First-principles data

| compound | system | theory | IP [eV] |
|---|---|---|---|
| NbAgRb₂S₄ | film, in (010) orientation,, about 14 Å thick, with oxygen in place of the outermost sulfur | HISS+SOC | 5.41 |